| compound | symmetry | functional | average volume per atom [Å3/atom] |
|---|---|---|---|
| Li2Sr2Hg | I4/mmm | r2SCAN | 32 |